Simulation summary

We ran GGA-PBE on TaNbC₂ [#123] and found that its density of states within about 0.2 eV of the Fermi level is 0.336 states/eV per atom and its mean Fermi velocity is 8.544 10⁵ m/s.

When Ga₂PN [#115] is calculated with PET-OMAD-S (machine-learned potential), the transverse speed of sound in a polycrystal is 3.619 km/s and the elastic Debye temperature is 481.8 K.